Q: What does r2SCAN+rVV10 give for the reaction BH3(g) → BH2* + H* (dissociative adsorption) at the two atoms of one dimer (bare Si and bare Si) on 2×1-reconstructed Si(001), otherwise H-terminated (2.36 nm² cell)?
A: The length of the new B-Si bond in the product is 1.94 Å and the length of the new H-Si bond in the product is 1.50 Å.